{"formula": "hcp Cu", "sg": "P63/mmc", "case": "+1% biaxial strain in the (11-20) plane", "xc": "MACE-MPA-0 (machine-learned potential)", "energy relative to the unstrained cell [meV/atom]": 1.521, "mean in-plane stress, positive in tension [GPa]": 2.036}